We ran r2SCAN+rVV10 on ZnCu₂SiSe₃S (Cm) and found that its cell volume per atom is 20.0 A^3/atom. We ran rev-vdW-DF2 on Cu3HfTe4 (P-43m) and found that its cell volume per atom is 26.2 A^3/atom. We ran DD-r2SCANH with spin-orbit coupling on SnMgNa₂Te₄ (C2) and found that its minimum direct energy gap less the fundamental gap with the dielectric-dependent hybrid DD-r²SCANH is 0.23 eV. We ran DFT-HSE06 on MgBiO₃ (R3) and found that its calculated lowest direct bandgap is 2.63 eV.